In2GaPAs2 in Cm / GGA-PBEsol / enthalpy of formation: -0.2 eV per atom
La<sub>3</sub>Ta<sub>2</sub>N<sub>3</sub>O<sub>4</sub> in I-4m2, No. 119 / r²SCAN / enthalpy of formation: -2.6 eV per atom
Mn<sub>2</sub>FePtNi<sub>4</sub> in Pmm2, No. 25 / GGA-PBEsol / enthalpy of formation: -0.1 eV per atom
NaTiNI in R3m, No. 160 / GGA-PBEsol / enthalpy of formation: -0.8 eV per atom
Cd2Zn2Se2TeS in P3m1 / GGA-PBEsol / enthalpy of formation: -0.5 eV per atom
MoO<sub>2</sub> in I4<sub>1</sub>/amd, No. 141 / LDA (remark: doubtful: it includes the strain energy of another functional's geometry) / enthalpy of formation: -2.0 eV per atom [measured: MoO2 (P21/c): formation enthalpy = -588.9 kJ/mol (298 K)]
InGaNSb in P3m1, No. 156 / r2SCAN+rVV10 (remark: doubtful: it includes the strain energy of another functional's geometry) / enthalpy of formation: 0.0 eV per atom
InGaPAs in R3m, No. 160 / PET-OMAD-S (machine-learned potential) / enthalpy of formation: -0.3 eV per atom